Formula	Symmetry	Functional	Result
PdNiIn2Bi	P3m1	MACE-MPA-0 (machine-learned potential)	compression modulus 75 GPa
ordered PbSe0.375S0.625	P2/m	r2SCAN	E_f -0.67 eV per atom